* Cu2MnSSe3Si in Cm: LC-ωPBE magnetic moment 0.62 μB/atom
* Ga4In3PtSr2 in P-4m2: WC volume 22.9 Å³/atom